When CCHCHC adsorbed on Rh(111) precovered with 6.0 O per nm² (1.01 nm² cell) is calculated with rev-vdW-DF2, the minimum bond length from adsorbed-species carbon to surface rhodium is 1.95 angstrom, the longest C-C bond length in the adsorbate is 1.46 angstrom and the C-H bond length of the adsorbed species is 1.09 angstrom.